Within r²SCAN shifted to the HSE06 gap, chalcopyrite AgAlSe2 (I-42d) is found to have a RI (long-wavelength limit) of 2.42, an electronic contribution to the dielectric constant of 5.88, a refractive index n (λ = 589 nm) of 2.59, a long-wavelength birefringence of 0.055, a birefringence at a wavelength of 589 nm of 0.042 and a direct absorption onset at α = 1 μm⁻¹ of 2.50 eV. Experimentally, it has a refractive index of 2.47 (chalcopyrite).

hexagonal Pt2Si was studied in r²SCAN, where its mean net atomic charge of Pt from Bader analysis equals -0.72 e and its mean net atomic charge of Si from Bader analysis equals 1.43 e.

Within r²SCAN+rVV10, triclinic C15H12Br2O3 (No. 2) is found to have a heat of formation of -0.1 eV atom⁻¹.

Within r²SCAN+rVV10, monoclinic C4H5N9Zn (No. 14) is found to have a C11 of 31.5 GPa, a C12 of 17.8 GPa, a C13 of 10.7 GPa, a C22 of 25.8 GPa, a C23 of 14.0 GPa and a C33 of 20.6 GPa.

Within r²SCAN+rVV10, triclinic C20H24CoN14O4 (No. 2) is found to have a bulk modulus B_0 of 18 GPa.

Within r²SCAN, tetragonal VFe4Pd15 (No. 123) is found to have a Fe–Pd nearest-neighbor distance of 2.73 Å, a d_NN(Pd–Pd) of 2.73 Å and a V–Pd nearest-neighbor distance of 2.73 Å.

RhCuZn2 (Fm-3m) was studied in r²SCAN, where its 450 nm reflectance equals 44 %, its 550 nm reflectance equals 59 %, its 633 nm reflectance equals 63 % and its 650 nm reflectance equals 64 %.

Within r²SCAN, rhombohedral Pu4ZrO10 (No. 166) is found to have a m_e* of 6.00 m_e.

Within r²SCAN+rVV10, C16H4AgCl4N8 (I41/a) is found to have a number of electrons in occupied 4d states per Ag atom of 9.7, an Ag 4d-band center vs. E_F (occupied states) of -2.04 eV, a number of electrons in occupied 2p states per C atom of 2.3, a C 2p-band center vs. E_F (occupied states) of -5.88 eV, a number of electrons in occupied 2p states per N atom of 3.5 and a N 2p-band center vs. E_F (occupied states) of -4.26 eV.

Th5Pb4 (P63/mcm) was studied in r²SCAN, where its mean imaginary dielectric constant ε₂ due to interband transitions at wavelengths of 800 to 2500 nm equals 37.

Ti2VZnN (P4/mmm) was studied in r²SCAN, where its interband part of Im ε(ω) at a photon energy of 3 eV equals 13 and its interband part of Im ε(ω) at a photon energy of 5 eV equals 6.7.

orthorhombic Hf3Ni (No. 63) was studied in r²SCAN, where its Hf–Ni nearest-neighbor distance equals 2.59 Å.

monoclinic Y6ZnSe2S3 (No. 12) was studied in r²SCAN, where its spectral width of the hyperbolic regime equals 0.00 eV and its mean imaginary dielectric constant ε₂ due to interband transitions at wavelengths of 800 to 2500 nm equals 22.

tetragonal Cs2NiF5 (No. 123) was studied in r²SCAN+U shifted to the HSE06 gap, where its ordinary index n_o at 589 nm (E ⊥ c) equals 1.56 and its index of refraction along c at a wavelength of 589 nm equals 1.51.

tetragonal YRh4P2 (No. 136) was studied in r²SCAN, where its ε_1 at 633 nm equals -5.7 and its imaginary part of the dielectric function at 633 nm equals 28.

monoclinic TiPd8Sn2 (No. 12) was studied in r²SCAN, where its abs. cross section per particle volume (small sphere in water, 400–700 nm) equals 14 μm²/μm³ and its abs. cross section per particle volume (small sphere in water, 700–1350 nm) equals 4.1 μm²/μm³.

orthorhombic SrEuO(BO3) (No. 62) was studied in r²SCAN, where its hole effective mass along [010] equals 3.1 m_e, its hole mass along the a-axis equals 21 m_e and its hole mass parallel to the c-axis equals 24 m_e.

orthorhombic TlNiPuS3 (No. 63) was studied in r²SCAN, where its ⟨V_Bader⟩(Tl) equals 30.0 Å³, its ⟨V_Bader⟩(Ni) equals 12.6 Å³, its ⟨V_Bader⟩(Pu) equals 18.8 Å³ and its ⟨V_Bader⟩(S) equals 26.9 Å³.

hexagonal Sc2Pd3Si (No. 194) was studied in r²SCAN, where its position of the reflectivity dip equals 520 nm and its reflectivity at the bottom of the spectral dip equals 50 %.

tetragonal Nb5Cr4Ru (No. 123) was studied in r²SCAN + spin-orbit coupling, where its orbital moment μ_L of Ru for spins parallel to the c axis equals 0.003 Bohr magnetons and its local orbital moment on Ru for spin quantisation along the a axis equals 0.003 Bohr magnetons.

monoclinic La3IrBiO (No. 11) was studied in r²SCAN+rVV10, where its mean net atomic charge of La from Bader analysis equals 1.59 e, its mean net atomic charge of Ir from Bader analysis equals -1.84 e, its mean net atomic charge of Bi from Bader analysis equals -1.57 e and its mean net atomic charge of O from Bader analysis equals -1.36 e.

monoclinic Sc2Rh3Al9 (No. 15) was studied in r²SCAN, where its Sc 3d partial density of states at the Fermi level per eV per Sc atom equals 0.73, its Rh 4d partial density of states at the Fermi level per eV per Rh atom equals 0.26 and its Al 3p partial density of states at the Fermi level per eV per Al atom equals 0.22.

orthorhombic SrSc4S6 (No. 63) was studied in r²SCAN, where its bulk modulus B_0 equals 79 GPa.

C13H18O6 (C2) was studied in r²SCAN+rVV10 shifted to the HSE06 gap, where its n(589 nm) at 38° from c equals 1.58, its n (λ = 589 nm, E at 44° to a) equals 1.70 and its real part of the refractive index for E ∥ b at 589 nm equals 1.71.